Calculated properties

Q: What does r2SCAN+rVV10 give for an inhibitor layer of 1,3-diisopropylimidazol-2-ylidene (bound by IiPr + H* → C9H17N2*) on amorphous SiO2 surface with an OH density of 4.1 nm⁻² (1.45 nm² surface unit cell) (remark: this method missed its lab check on layers' densities and losses; one more molecule would fit; one patch of a glass that a learned potential made; the slab has a lower form)?
A: The saturation density of molecules, until sites are exhausted or further molecules bind over 0.6 eV more weakly than the first is 0.7 molecules per nm².

Task: estimate the optB88-vdW//r2SCAN+rVV10 result for an inhibitor layer of pentanenitrile (bound by BuCN → C5H8N* + ½ H2) on bare W(110) slab (1.48 nm² surface unit cell) (remark: r2SCAN+rVV10 missed its lab check on layers' densities and losses).
Answer: saturation density of molecules, until sites are exhausted or further molecules bind over 2.0 eV more weakly than the first 2.7 molecules per nm²

Q: What does r2SCAN+rVV10 give for an inhibitor layer of butanethiol (bound by BuSH + OH* → C4H9S* + H2O) on amorphous MoO3 with 4.1 OH per nm² (a model of molybdenum's native oxide) (1.46 nm² cell) (remark: this method missed its lab check on layers' densities and losses; one patch of a glass that a learned potential made; the full layer is unfavourable at 200 °C and 100 Pa; this layer may not form)?
A: The saturation density of molecules, until sites are exhausted or further molecules bind over 0.5 eV more weakly than the first is 4.1 molecules per nm².

Q: What does r2SCAN+rVV10 give for an inhibitor layer of trimethoxy(propyl)silane (bound by Si(nPr)(OMe)3 + H* → SiC5H13O2* + CH4O) on β-Si3N4(0001) with surface group densities of 6.0 nm⁻² (OH) and 6.0 nm⁻² (NH) (1.50 nm² surface unit cell) (remark: this method missed its lab check on layers' densities and losses; the slab has a lower form; this layer may not form)?
A: The saturation density of molecules, until sites are exhausted or further molecules bind over 0.5 eV more weakly than the first is 2.0 molecules per nm².

Q: What does optB88-vdW//r2SCAN+rVV10 give for an inhibitor layer of 1,2,4-triazole (bound by triazole + OH* → C2H2N3* + H2O) on amorphous Al2O3 surface with an OH density of 7.2 nm⁻² (1.11 nm² surface unit cell) (remark: r2SCAN+rVV10 missed its lab check on layers' densities and losses; another form might fill its gaps; one patch of a glass that a learned potential made; sensitive to the site; some protons have moved; the slab has a lower form)?
A: The saturation density of molecules, until sites are exhausted or further molecules bind over 0.6 eV more weakly than the first is 2.7 molecules per nm².

Q: What does rev-vdW-DF2//r2SCAN+rVV10 give for an inhibitor layer of butanoic acid (bound by nPrCOOH → C4H7O* + O* + ½ H2) on bare Mo(110) (1.54 nm² cell) (remark: r2SCAN+rVV10 missed its lab check on layers' densities and losses; the first product reacted further)?
A: The saturation density of molecules, until sites are exhausted or further molecules bind over 1.9 eV more weakly than the first is 3.9 molecules per nm².

Q: What does rev-vdW-DF2//r2SCAN+rVV10 give for an inhibitor layer of 1,2,4-triazole (bound by triazole → C2H3N3*) on bare Ru(0001) slab (1.57 nm² surface unit cell) (remark: r2SCAN+rVV10 missed its lab check on layers' densities and losses)?
A: The saturation density of molecules, until sites are exhausted or further molecules bind over 1.6 eV more weakly than the first is 3.8 molecules per nm².

Q: What does r2SCAN+rVV10 give for an inhibitor layer of ethanol (bound by EtOH + OH* → C2H5O* + H2O) on amorphous Ta2O5 with 4.7 OH per nm² (1.27 nm² cell) (remark: this method missed its lab check on layers' densities and losses; one patch of a glass that a learned potential made; the slab has a lower form)?
A: The saturation density of molecules, until sites are exhausted or further molecules bind over 0.7 eV more weakly than the first is 4.7 molecules per nm².

Q: What does ωB97M-V//r2SCAN+rVV10 give for an inhibitor layer of trimethylamine (bound by NMe3 → NMe3*) on amorphous HfO2 with 6.7 OH per nm² (1.19 nm² cell) (remark: r2SCAN+rVV10 missed its lab check on layers' densities and losses; one more molecule would fit; one patch of a glass that a learned potential made; this layer may not form)?
A: The saturation density of molecules, until sites are exhausted or further molecules bind over 0.5 eV more weakly than the first is 1.7 molecules per nm².

Task: estimate the optB88-vdW//r2SCAN+rVV10 result for an inhibitor layer of butanethiol (bound by BuSH + OH* → C4H9S* + H2O) on wurtzite CoO(0001) with 5.7 bridging OH per nm² (a model of cobalt's native oxide) (1.40 nm² cell) (remark: r2SCAN+rVV10 missed its lab check on layers' densities and losses; this method nearly closes the oxide's gap).
Answer: saturation density of molecules, until sites are exhausted or further molecules bind over 1.0 eV more weakly than the first 5.7 molecules per nm²

Q: What does optB88-vdW//r2SCAN+rVV10 give for an inhibitor layer of butylphosphonic acid (bound by BuPO3H2 + OH* → PC4H10O3* + H2O) on amorphous TiO2 surface with an OH density of 4.1 nm⁻² (1.46 nm² surface unit cell) (remark: r2SCAN+rVV10 missed its lab check on layers' densities and losses; one patch of a glass that a learned potential made)?
A: The saturation density of molecules, until sites are exhausted or further molecules bind over 1.1 eV more weakly than the first is 3.4 molecules per nm².

Q: What does RPBE//r2SCAN+rVV10 give for an inhibitor layer of diethyl sulfide (bound by Et2S → C4H9S* + ½ H2) on bare Cu(111) slab (1.48 nm² surface unit cell) (remark: r2SCAN+rVV10 missed its lab check on layers' densities and losses; the full layer is unfavourable at 200 °C and 100 Pa)?
A: The saturation density of molecules, until sites are exhausted or further molecules bind over 0.5 eV more weakly than the first is 2.7 molecules per nm².

Q: What does r2SCAN+rVV10 give for an inhibitor layer of butanethiol (bound by BuSH + OH* → C4H9S* + H2O) on hydroxylated ZrO2(-111) in the monoclinic phase, with 4.5 bridging OH/nm² (1.33 nm² surface unit cell) (remark: this method missed its lab check on layers' densities and losses)?
A: The saturation density of molecules, until sites are exhausted or further molecules bind over 0.6 eV more weakly than the first is 3.0 molecules per nm².

Task: estimate the rev-vdW-DF2//r2SCAN+rVV10 result for an inhibitor layer of 1,2-ethanedithiol (bound by ethanedithiol → C2H5S2* + ½ H2) on bare TiN(100) (1.78 nm² cell) (remark: r2SCAN+rVV10 missed its lab check on layers' densities and losses).
Answer: saturation density of molecules, until sites are exhausted or further molecules bind over 0.9 eV more weakly than the first 3.4 molecules per nm²

Q: What does optB88-vdW//r2SCAN+rVV10 give for an inhibitor layer of butanal (bound by butanal → C4H7O* + ½ H2) on bare Pt(111) slab (1.67 nm² surface unit cell) (remark: r2SCAN+rVV10 missed its lab check on layers' densities and losses)?
A: The saturation density of molecules, until sites are exhausted or further molecules bind over 0.9 eV more weakly than the first is 5.4 molecules per nm².

Task: estimate the optB88-vdW//r2SCAN+rVV10 result for an inhibitor layer of (dimethylamino)trimethylsilane (bound by SiMe3(NMe2) + H* → SiC3H9* + C2H7N) on amorphous InGaZnO4 surface with an OH density of 6.9 nm⁻² (1.16 nm² surface unit cell) (remark: r2SCAN+rVV10 missed its lab check on layers' densities and losses; one patch of a glass that a learned potential made; the slab has a lower form).
Answer: saturation density of molecules, until sites are exhausted or further molecules bind over 0.5 eV more weakly than the first 2.6 molecules per nm²